r²SCAN predicts that kyanite (Al$_2$SiO$_5$) (-1% biaxial strain parallel to (001)) (remark: doubtful: a label or description may not fit the structure that was computed) has a harmonic mean of the directional hole effective masses of 2.315 m₀, an E(ε) − E(0) of 2.614 meV atom⁻¹ and a mean biaxial stress (tension positive) of -4.196 GPa.
BLYP gives Li$_2$Al$_2$SeS$_3$ (space group Amm2) (ordered, space group P1, 50% unlike pairs) (remark: doubtful) a harmonic mean of the directional hole effective masses of 1.484 m₀.
WC predicts that Zn$_2$SnGeN$_4$ (space group Pmn2$_1$) has a harmonic mean of the directional hole effective masses of 0.329 m₀.
PBEsol+D3(BJ) gives GeClF$_3$ (space group Cmc2$_1$) (at a pressure of 3 GPa) (remark: doubtful) a harmonic mean of the directional hole effective masses of 2.763 m₀.